At the LDA level, CaPbHf2O6 [Imm2] shows a CBM effective mass of 0.52 mₑ.
According to BEEF-vdW, Na2Mg2SbAs [P4mm, #99] (1:1 superlattice) has a CBM effective mass of 0.13 mₑ.
At the AK13 level, ordered In0.5Al0.5Te [I4/mcm, #140] (remark: doubtful: the gap is so narrow that the bands may be inverted) shows a CBM effective mass of 0.57 mₑ.
At the r²SCAN level, Ge6S2SeTe3 [C2/m] (remark: doubtful: the gap is so narrow that the bands may be inverted) shows a CBM effective mass of 0.06 mₑ.
At the mTASK level, Li2Be2PAs [P-6m2, #187] shows a CBM effective mass of 0.32 mₑ.
According to LDA (VWN), MgCdZn2O4 [Cmmm, #65] has a CBM effective mass of 0.19 mₑ.
At the GGA-PBEsol level, titanium orthosilicate [Pnc2, #30] shows a CBM effective mass of 2.28 mₑ.
At the TASK level, K2LiF3 [C2/c] shows a CBM effective mass of 0.69 mₑ.
According to r2SCAN+SOC, InGa5P4As2 [P1, #1] has a CBM effective mass of 0.11 mₑ.
According to LMBJ, K2MgZnAs2 [P-4m2, #115] has a CBM effective mass of 0.25 mₑ.
According to AM05, Ag2TeI4 [I4/m] has a CBM effective mass of 0.62 mₑ.
At the r²SCAN level, AgCuZnSiTe2Se2 [P1] shows a CBM effective mass of 0.12 mₑ.
At the r²SCAN level, Cs2Ca2AsP [P4mm, #99] shows a CBM effective mass of 0.55 mₑ.
At the GGA-PBEsol level, Mg6TeS5 [Cm] shows a CBM effective mass of 0.24 mₑ.
At the GGA-PBEsol level, Cs2MgSnCl6 [Fm-3m, #225] shows a CBM effective mass of 0.44 mₑ.
At the r²SCAN level, Na2H2I3Br [Fmm2, #42] shows a CBM effective mass of 0.30 mₑ.
At the HISS+SOC level, Hg2Zn2SSe3 [R3m, #160] shows a CBM effective mass of 0.10 mₑ.
At the WC level, MgGa2GeN4 [I-42m, #121] shows a CBM effective mass of 0.18 mₑ.
At the r²SCAN level, magnesium germanium nitride [R-3m, #166] shows a CBM effective mass of 0.40 mₑ.
At the r²SCAN level, Cs2LiGaCl6 [P-3m1, #164] shows a CBM effective mass of 0.84 mₑ.
At the HSE level, Cd3Zn3S4Te2 [P3m1] shows a CBM effective mass of 0.16 mₑ.
According to r2SCAN+D3(BJ)-ATM, caesium tetrachlorozincate [I4/mmm, #139] has a CBM effective mass of 0.55 mₑ.
According to r2SCAN+rVV10, GeSc4STe6 [P-3m1, #164] (remark: doubtful: the gap is so narrow that the bands may be inverted) has a CBM effective mass of 0.80 mₑ.
According to r²SCAN, ordered Cs0.2K0.8Cl [Immm, #71] has a CBM effective mass of 0.45 mₑ.
At the BLYP level, RbCsMgBr4 [I4mm, #107] shows a CBM effective mass of 0.37 mₑ.
At the SCAN+rVV10 level, FrLuSe2 [R-3m, #166] shows a CBM effective mass of 0.41 mₑ.
At the SG4 level, Cs2K2OAt2 [I4/mmm, #139] shows a CBM effective mass of 0.29 mₑ.
According to v2-sregTM, CsCdP [P-6m2, #187] has a CBM effective mass of 0.07 mₑ.
According to TM, NaAlSnO4 [I-4, #82] has a CBM effective mass of 0.43 mₑ.
At the SCAN level, ordered Rb1.5K0.5Se [P-4m2, #115] shows a CBM effective mass of 0.33 mₑ.
At the mBJ level, SrTaNO2 [I4cm, #108] shows a CBM effective mass of 0.69 mₑ.
According to GGA-PBEsol, MgCuAgSiSe4 [I-4, #82] has a CBM effective mass of 0.11 mₑ.